DFT results

compound & space group & case & theory & remark & ⁶⁹Ga principal hyperfine coupling constant (smallest in magnitude) [MHz] & intermediate-magnitude principal value of the ⁶⁹Ga hyperfine tensor [MHz] & gallium-69 hyperfine parameter along the principal axis of strongest coupling [MHz] \\
\hline
wurtzite gallium nitride & No. 186 & Fe–F complex (Fe_{Ga}–F_{N}), charge +2, spin 5/2, about Cs symmetry, nucleus: Ga with 4 N at 1.93 to 1.96 Å, 3.2 Å from the atom with the most spin, mean of 2 alike, the higher in isotropic coupling's size of 2 such & HSE06 & the isotropic part lacks core polarization & 5.53 & 6.25 & 9.87 \\
monoclinic gallium oxide & - & H–Zn complex (Hᵢ–Zn_{Ga}), charge +1, spin 1/2, on the Ga site with 4 O at a mean 1.84 Å, about C1 symmetry, nucleus: Ga with 4 O at 1.82 to 1.87 Å, 3.25 Å from the atom with the most spin & HSE06 & the isotropic part lacks core polarization & -22.1 & -23.5 & -23.9 \\
m-zirconia & - & Ga–F complex (Ga_{Zr}–F_{O}), charge -1, spin 1/2, on the O site with 3 Zr at a mean 2.09 Å, about C1 symmetry, nucleus: Ga with 3 O at 1.92 to 2.07 Å, part of the defect and with the most spin & HSE06 & this charge is never the stable one; the isotropic part lacks core polarization & 7574 & 7575 & 7700 \\
zinc-blende GaAs & F-43m & Si on Ga's site next to a vacancy of Ga, charge 0, spin 1, about C1 symmetry, nucleus: Ga with 4 As at 2.45 to 2.47 Å, 2.45 Å from the atom with the most spin & HSE06 & the ground state is unsure; the isotropic part lacks core polarization & -24.6 & -30.7 & -32.5 \\